Simulation summary

Crystal, Symmetry, Case, Functional, Remark, Result, experimental value
Sr3ZnTa2O9, P-3m1, -, DFT-r2SCAN, -, magnetization M 0.0 μB per atom, -
Hg(SCN)2, C2/m, (001) surface, r²SCAN+rVV10, -, EA (semi-local DFT) 3.78 eV; IE (semilocal DFT) 6.27 eV, -
Hf4Zr2C5, C2/m, -, DFT-r2SCAN, -, enthalpy of formation -1.0 eV/atom, -
Lu3CuO6, P-1, -, r²SCAN+U, -, enthalpy of formation -3.1 eV/atom, -
SbTe2, P-3m1, (11-21) surface, r²SCAN+D4, -, specific surface energy 0.2 J m-2, -
MnFe, Pmma, (100) surface, DFT-r2SCAN, -, meta-GGA (r2SCAN) adsorption energy for *O -1.36 eV; meta-GGA (r2SCAN) adsorption energy for *N -1.10 eV; r²SCAN adsorption energy difference ΔE_N* − ΔE_O* 0.26 eV, -
Ba3LaIn4, P4/mmm, -, DFT-PBEsol, -, G-modulus 17 GPa; E-modulus 43 GPa, -
YTh31, Pm-3m, -, DFT-r2SCAN, -, enthalpy of formation 0.0 eV/atom, -
Ca14CdZnO16, P4mm, -, DFT-HSE06, -, magnetization M 0.0 μB per atom, -
Ag8Ga7AlSe8S8, P1, -, r²SCANh, -, computed band gap 1.9 eV, -
Cu16FeGa15Se24S8, P1, -, DFT-r2SCAN, -, magnetization M 0.0 μB per atom, -
NdPd3S4, Pm-3n, (221) surface, DFT-r2SCAN, -, specific surface energy 0.9 J m-2, -
K3Au3Sb2, R-3m, -, DFT-HSE06, -, computed minimum direct energy gap 1.42 eV; computed band gap including spin-orbit coupling 1.10 eV, -
(1-10) Mo11CoSi24 surface, P1, -, DFT-r2SCAN, -, specific surface energy 1.8 J m-2, -
In6MoO12, R-3, Ca(In) center, "the study of a defect (r²SCAN, against HSE06's band edges)", -, ΔHf of the defect at EF = E_VBM + Eg/2 in its most favorable growth limit 2.05 eV, -
(110) Dy5Zn3 surface, P4/mmm, -, DFT-r2SCAN, -, workfunction 3.2 eV, -
Hf4SiN2, Cmcm, -, DFT-r2SCAN, -, magnetization M 0.0 μB per atom, -
TiTaNb, Fmm2, -, DFT-r2SCAN, -, volume per atom 18 Å3/atom, -
CaNi27Si26, Pm-3m, -, DFT-r2SCAN, -, enthalpy of formation -0.2 eV/atom, -
ZrZn15Sn16Sb16P16, P1, -, r²SCAN+rVV10, the magnetic order is undecided, maximum local moment m_max 0.58 μB; net magnetization 0.00 T; Fermi-level spin polarization magnitude 0.00 %; energy of the lowest non-ferromagnetic order relative to the ferromagnetic state -4 meV per magnetic atom, -
cuprite Cu2O, -, -, r²SCAN+U, -, enthalpy of formation -0.6 eV/atom, "formation enthalpy -40 kcal/mol, or -0.578 eV/atom"
Mn4N3, I4/mmm, -, DFT-r2SCAN, -, volume per atom 10 Å3/atom, -
Ga2GeTe, I-42d, -, "the study of doping limits (r²SCAN, against HSE06's band edges)", -, "Fermi-level limit for hole doping, measured upward from the top of the valence band -0.15 eV; n-type pinning energy below the CBM 0.28 eV", -
Bi2OS2, P4/nmm, Mg(i) center, "the study of a defect (r²SCAN+rVV10, against HSE06's band edges, with one trapped carrier's self-interaction removed)", -, ΔHf of the defect at EF = E_VBM + Eg/2 in its most favorable growth limit 1.21 eV; interstitial formation energy at mid-gap (elemental reference) -2.41 eV, -